Calculated properties

1. gaseous SnCl3(SMe), name: trichloro(methanethiolato)tin: G0W0@ωB97X-D3(BJ)//ωB97X-D3(BJ) (remark: not checked against measurements) binding energy of occupied level 14 (counted from the highest, with levels of like energy grouped) 25.8 eV
2. gaseous SbH2(OiPr), name: dihydrido(isopropoxo)antimony: G0W0@ωB97X-D3(BJ)//ωB97X-D3(BJ) (remark: not checked against measurements) binding energy of occupied level 14 (counted from the highest, with levels of like energy grouped) 22.4 eV, binding energy of occupied level 15 (counted from the highest, with levels of like energy grouped) 24.4 eV, binding energy of occupied level 16 (counted from the highest, with levels of like energy grouped) 30.2 eV
3. gaseous SnCl3(O2CH), name: trichloro(formato)tin: G0W0@ωB97X-D3(BJ)//ωB97X-D3(BJ) (remark: not checked against measurements) binding energy of occupied level 14 (counted from the highest, with levels of like energy grouped) 21.9 eV, binding energy of occupied level 15 (counted from the highest, with levels of like energy grouped) 25.2 eV, binding energy of occupied level 16 (counted from the highest, with levels of like energy grouped) 25.9 eV, binding energy of occupied level 17 (counted from the highest, with levels of like energy grouped) 31.9 eV, binding energy of occupied level 18 (counted from the highest, with levels of like energy grouped) 35.1 eV
4. gaseous ZnMe(OMe), name: methoxo(methyl)zinc: G0W0@ωB97X-D3(BJ)//ωB97X-D3(BJ) (remark: not checked against measurements) binding energy of occupied level 14 (counted from the highest, with levels of like energy grouped) 29.6 eV